Calculated properties

Formula	System	Theory	Remark	Quadrupole coupling C_Q of ¹⁷O [MHz]
amorphous oxide with a metal composition of In:Ga:Zn = 2:1:2	O atom (bonded to 2 In, 1 Ga and 1 Zn; 3.24 Å from the defect) at an O vacancy (charge +2; the missing O was bonded to 2 In, 1 Ga and 1 Zn; nearest metals Zn at 1.9 Å, Ga at 2.0 Å, In at 2.4 Å, In at 2.6 Å and Ga at 3.3 Å)	LAK on r²SCAN geometries	such values missed their lab check; a learned potential made the glass; the sign means little, as η is near 1	-2.69